Calculated properties

[r²SCAN] Ir2Ni, (0001) film, about 13 Å thick ({111} on the underlying cubic axes), with Pd for the outermost Ir: density of states within about 0.2 eV of the Fermi energy = 0.883 states/eV per atom, spin polarisation of the electronic states near the Fermi level = -19.81 %, max. atomic spin moment ms = 1.023 μB
[r²SCAN] (001) CoFe surface (space group Imma, No. 74), 4.0 Å thick: density of states within about 0.2 eV of the Fermi energy = 0.673 states/eV per atom, spin polarisation of the electronic states near the Fermi level = -55.14 %, max. atomic spin moment ms = 2.996 μB
[WC] Ge3SiSn2 (space group P3m1, No. 156): density of states within about 0.2 eV of the Fermi energy = 0.062 states/eV per atom
[r2SCAN+SOC] Mo2W, slab model of the (110) surface, approx. thickness 9 Å, Re instead of the outermost Mo: density of states within about 0.2 eV of the Fermi energy = 0.836 states/eV per atom
[PBEsol] γ''-FeN: density of states within about 0.2 eV of the Fermi energy = 0.643 states/eV per atom, average Fermi velocity = 3.715 10⁵ m/s
[PBE] TiNb2CN2 (space group Imm2), (010) surface, 8.7 Å film: density of states within about 0.2 eV of the Fermi energy = 0.447 states/eV per atom
[LDA] ordered MoS0.75Te1.25 (space group Pm, No. 6), 2D sheet, 2 monolayers: density of states within about 0.2 eV of the Fermi energy = 0.352 states/eV per atom
[WC] (11-20) MgO2Pt surface (space group R-3m, No. 166), 5.9 Å thick: density of states within about 0.2 eV of the Fermi energy = 1.062 states/eV per atom